DFT results

formula & symmetry & system & functional & electronic density of states near the Fermi level (within about 0.2 eV) [states/eV per atom] & energy relative to the unstrained structure [meV/atom] & longitudinal stress in uniaxial tension (+) or compression (−) [GPa] \\
\hline
orthorhombic ordered RuCl0.5Br2.5 & Amm2 & uniaxially strained by -0.5% along [100] & PBE+D3(BJ) & 0.722 & 0.093 & -0.422 \\